DFT results

* Sc2Ge in #63: DFT-r2SCAN (remark: the magnetic order is undecided) net magnetic moment 0.00 μB per atom
* YFe5P3 in Pnma, (100) surface: DFT-r2SCAN work function 3.00 eV